Q: What does HSE06 on r2SCAN geometries give for an O atom (bonded to 1 In, 1 Ga and 2 Zn; 2.72 Å from the defect) at an O vacancy holding two H (charge 0; as two H on metals; the missing O was bonded to 4 In; nearest metals In at 2.1 Å, In at 2.3 Å, In at 2.3 Å, In at 2.5 Å and Zn at 3.5 Å) in low-density amorphous structure of InGaZnO4 at 5.53 grams per cubic centimetre (remark: such values missed their lab check; a learned potential made the glass; the structure isn't a minimum in HSE06)?
A: The ¹⁷O quadrupolar coupling constant C_Q is 3.57 MHz.